* orthorhombic Cd2ZnS3 (No. 36): PET-OMat-S (machine-learned potential) formation energy referenced to the P63mc phases of CdS and ZnS 4.727 meV/atom